compound	space group	system	functional	remark	result
Pd8AuIn2	Immm	(001) facet, 12.0 Å film	r²SCAN+SOC	-	density of states within about 0.2 eV of the Fermi energy 0.677 states/eV per atom
Ba3Pd2Cu2	C2/m	-	vdW-DF2	-	density of states within about 0.2 eV of the Fermi energy 0.389 states/eV per atom
ScNi2B2C (scandium nickel borocarbide)	I4/mmm	(100) facet, 6.7 Å film	r²SCAN	-	density of states within about 0.2 eV of the Fermi energy 0.539 states/eV per atom
VMoP2	P-3m1	(10-10) facet, 8.1 Å film	vdW-DF3-opt1	-	density of states within about 0.2 eV of the Fermi energy 0.754 states/eV per atom
half-Heusler TiNiSb	-	(110) facet, 6.2 Å film	r²SCAN	-	density of states within about 0.2 eV of the Fermi energy 0.679 states/eV per atom
Pd6Zn2B	Fm-3m	(111) facet, 18.3 Å film	r²SCAN+D3(BJ)-ATM	-	density of states within about 0.2 eV of the Fermi energy 0.248 states/eV per atom
YPd6Zn5	Cmmm	(010) facet, 6.2 Å film	r²SCAN	-	density of states within about 0.2 eV of the Fermi energy 0.405 states/eV per atom
RuNi2Cu2Al5	-	slab model of the (110) surface, about 8 Å thick (on the ordered crystal's own axes), with In for the outermost Al	optB88-vdW	-	density of states within about 0.2 eV of the Fermi energy 0.478 states/eV per atom
Zr2NiAsP	P63/mmc	-	r²SCAN	-	density of states within about 0.2 eV of the Fermi energy 0.190 states/eV per atom
LaScNi2Sn2	P-3m1	(10-10) facet, 7.6 Å film	r²SCAN+SOC	-	density of states within about 0.2 eV of the Fermi energy 0.863 states/eV per atom
HfZrCSi	P4/mmm	(110) facet, 12.5 Å film	GGA-PBEsol	-	density of states within about 0.2 eV of the Fermi energy 0.231 states/eV per atom
V2S	P4/nmm	2D sheet, 1 layer	LDA	-	density of states within about 0.2 eV of the Fermi energy 0.846 states/eV per atom
La3Ru2Cu4	C2/m	(010) facet, 6.3 Å film	vdW-DF3-opt2	-	density of states within about 0.2 eV of the Fermi energy 0.631 states/eV per atom
ScMoC2	P63/mmc	-	LDA	-	density of states within about 0.2 eV of the Fermi energy 0.642 states/eV per atom
YNiCuSi2	I-4m2	(100) facet, 7.9 Å film	HSE06	-	density of states within about 0.2 eV of the Fermi energy 0.465 states/eV per atom
TaRuRhGe	-	slab model of the (100) surface, about 8 Å thick, with Pt for the outermost Rh	r²SCAN	-	density of states within about 0.2 eV of the Fermi energy 0.484 states/eV per atom
SrTaIr	P4/nmm	(100) surface, 4.5 Å film	GGA-PBEsol	doubtful	density of states within about 0.2 eV of the Fermi energy 1.270 states/eV per atom
La2CuSi2	C2/m	(010) facet, 4.2 Å film	r²SCAN	doubtful	density of states within about 0.2 eV of the Fermi energy 0.688 states/eV per atom
MnFeNi2	Pmmm	(110) facet, 6.0 Å film	GGA-PBEsol	not the ground state	density of states within about 0.2 eV of the Fermi energy 1.184 states/eV per atom; spin polarization near the Fermi level -22.17 %; largest single-site spin moment (m_max) 3.440 Bohr magnetons
CaCuAl	I4/mmm	(100) surface, 6.5 Å film	optB88-vdW	doubtful	density of states within about 0.2 eV of the Fermi energy 0.383 states/eV per atom
MgLaCu2	P63/mmc	(10-10) facet, 4.0 Å film	HSE06	doubtful	density of states within about 0.2 eV of the Fermi energy 0.819 states/eV per atom
MgY2Se3	I4/mmm	(100) surface, 7.9 Å film	r²SCAN	-	density of states within about 0.2 eV of the Fermi energy 0.453 states/eV per atom
TaNbCrRu	-	slab model of the (110) surface, about 11 Å thick, with Mn for the outermost Cr	GGA-PBEsol	doubtful	density of states within about 0.2 eV of the Fermi energy 0.812 states/eV per atom
PdIn2	Fm-3m	(111) facet, 14.7 Å film	HISS	-	density of states within about 0.2 eV of the Fermi energy 0.305 states/eV per atom
Ti3WRu2	P4/mmm	-	MS0	-	density of states within about 0.2 eV of the Fermi energy 0.570 states/eV per atom
MoPd7	I4/mmm	(100) facet, 9.7 Å film	r²SCAN	-	density of states within about 0.2 eV of the Fermi energy 0.936 states/eV per atom
Sc4Au2AgGa	R-3m	-	vdW-DF2	-	density of states within about 0.2 eV of the Fermi energy 0.962 states/eV per atom
Ni2AuIn4	-	slab model of the (10-11) surface, about 7 Å thick (on the ordered crystal's own axes)	GGA-PBEsol	-	density of states within about 0.2 eV of the Fermi energy 0.585 states/eV per atom
Pd5Cu4	I4/mmm	-	GGA-PBEsol	-	density of states within about 0.2 eV of the Fermi energy 0.794 states/eV per atom
Zr2RhAu6	C2/m	(001) facet, 12.5 Å film	LDA	-	density of states within about 0.2 eV of the Fermi energy 0.537 states/eV per atom
Ti4VPd3	P4/mmm	(110) facet, 4.1 Å film	LDA	-	density of states within about 0.2 eV of the Fermi energy 1.412 states/eV per atom; spin polarization near the Fermi level 3.82 %; largest single-site spin moment (m_max) 0.793 Bohr magnetons
HfIrIn	P-62m	(10-10) facet, 15.5 Å film	r²SCAN+SOC	-	density of states within about 0.2 eV of the Fermi energy 0.419 states/eV per atom